DFT results

YZn3Al2 (Cmmm) by r2SCAN → mean atomic volume 17.4 Å^3/atom
ScLuO3 (R-3c) by SevenNet-l3i5+D3(BJ) (machine-learned potential) → mean atomic volume 13.1 Å^3/atom